Simulation summary

O6 Sb2 Sn1 (No. 15), -2.4% equibiaxial strain in (001), other strain components zero / DFT-HSE06 / calculated smallest direct gap 0.496 eV